Computed values

With PBEsol, we obtain for trigonal Hg<sub>3</sub>S<sub>2</sub>Se in P-3m1 a theoretical density of 9.778 g/cm^3, an average distance from each atom to its closest neighbor of 2.748 Å, a lattice constant a of 3.902 Å, a lattice parameter c of 9.595 Å and an avg. NN distance at the Hg site (6 neighbors) of 2.763 Å.
Calculations on trigonal AuPdSn<sub>2</sub> in P-3m1 with PBE yield a theoretical density of 10.18 g/cm^3, an average distance from each atom to its closest neighbor of 2.801 Å, a lattice constant a of 4.222 Å, a lattice parameter c of 5.716 Å and an avg. NN distance at the Pd site (8 neighbors) of 2.801 Å.
With r2SCAN, we obtain for trigonal C<sub>4</sub>Si<sub>3</sub>Ta in P3m1 a theoretical density of 5.769 g/cm^3, an average distance from each atom to its closest neighbor of 1.926 Å, a lattice constant a of 3.138 Å, a lattice parameter c of 21.14 Å and an avg. NN distance at the Ta site (4 neighbors) of 2.061 Å.
With PBE, we obtain for rhombohedral GaO<sub>4</sub>ScZn in R3m a theoretical density of 4.946 g/cm^3, an average distance from each atom to its closest neighbor of 1.990 Å, a lattice constant a of 3.312 Å, a lattice parameter c of 25.87 Å and an avg. NN distance at the Sc site (6 neighbors) of 2.161 Å.